Calculated properties

When C6H7NSe3 (#11) is calculated with SG4, the mean electron effective mass is 1.93 m_e.
We ran r2SCAN+D3(BJ) on Mo2S2SeTe (#156) and found that its mean electron effective mass is 0.67 m_e.
We ran HSEsol on CGa2S (#122) (cell parameters taken from Al2CS) and found that its mean electron effective mass is 0.33 m_e.
When Al4AsGa2P5 (#8) (+2% (001) biaxial strain) is calculated with mBJ, the mean electron effective mass is 0.42 m_e.
When OTe5Y4 (#12) is calculated with HISS (remark: doubtful: it relaxed to a cell whose proportions differ from the given one's by over 8%), the mean electron effective mass is 0.68 m_e.
When F6Na3Sb (#146) is calculated with PBEsol, the mean electron effective mass is 1.18 m_e.
When C7H7ClO4 (P-1) (at 0.5 GPa) is calculated with HSE06+D3(BJ), the mean electron effective mass is 5.48 m_e.
When In2S2SeTeZn (#1) is calculated with PBEsol+U, the mean electron effective mass is 0.13 m_e.